Computed values

I-42d AgAlTe2(103) on I-42d CuInTe2(103), fit 2 | r2SCAN+rVV10 with HSE06 band edges (remark: not checked against measurements) | barrier height for holes going from AgAlTe₂ to CuInTe₂ -0.44 eV | barrier height for electrons going from CuInTe₂ to AgAlTe₂ 0.69 eV
Er3Si5 on Si(001), with segregated Au | r2SCAN with HSE06 band edges (remark: this method failed its lab check; 4f levels left out) | φ_Bn 0.17 eV | φ_Bp 0.95 eV
a-SiO₂/largely crystalline HfO₂ with a layer of (Al,Ho)O_x, Al:Ho = 75:25 | r2SCAN with HSE06's opening (remark: a learned potential made the glass; 4f levels left out) | theoretical slab E_g 4.944 eV
junction between Bi₀.₅Y₀.₅GaO₃ and KSb₀.₂₅Nb₀.₇₅O₃, strained to PbTiO₃ (001) | a dielectric-dependent hybrid+SOC | barrier height for holes going from Bi0.5Y0.5GaO3 to KSb0.25Nb0.75O3 1.047 eV | theoretical E_g(Bi0.5Y0.5GaO3) 4.229 eV | theoretical E_g(KSb0.25Nb0.75O3) 3.302 eV
Li₃TaO₄(001) (C2/c)/MgGeAs₂(001) (I4̄2d) | r2SCAN+rVV10 | work of separation 0.84 J m⁻² | closest atomic contact across the interface 2.02 Å | interface dipole (ID) -2.05 eV
interface between BePt and amorphous ZrO₂ | r2SCAN (remark: a learned potential made the glass; this method failed a lab check: effective work function on HfO₂) | effective work function of the metal on the dielectric 4.153 eV
interface between CuAu(101) and anti-CdI2-structured Nb₂C(011̄2) | r2SCAN+rVV10 | work of separation 3.15 J m⁻² | W_adh (upper limit 2 × metal surface energy) 2.81 J m⁻² | Young's contact angle 0 ° | equilibrium interface separation d_eq 1.85 Å
junction between SrTiO₃ and Pb₀.₅Ba₀.₅TiO₃, strained to SrTiO₃ (001) | a dielectric-dependent hybrid+SOC (remark: this method failed a lab check: barrier for electrons) | barrier height for electrons going from SrTiO3 to Pb0.5Ba0.5TiO3 -0.191 eV
LaGa₂(0001) (P6/mmm)/CuGaS₂(110) (I4̄2d) | r2SCAN+rVV10 (remark: this method failed a lab check: work of separation) | work of separation 2.15 J m⁻²
junction between GaP₀.₃₁₂₅As₀.₆₈₇₅ and AlAs, strained to GaAs (001) | HSE06+SOC | barrier height for electrons going from GaP0.3125As0.6875 to AlAs -0.080 eV | barrier height for holes going from GaP0.3125As0.6875 to AlAs 0.502 eV | theoretical E_g(GaP0.3125As0.6875) 1.550 eV | theoretical E_g(AlAs) 1.971 eV
P21 HfZrO4(001) on Fm-3m Ni(100) | r2SCAN+rVV10 (remark: this method missed its lab check) | bulk static ε_r of the film material along the surface normal 19.9 | bulk high-frequency dielectric constant of the film material along the film normal 4.82
Au(111) on BaO(110) (rock salt structure) | r2SCAN+rVV10 | equilibrium interface separation d_eq 2.77 Å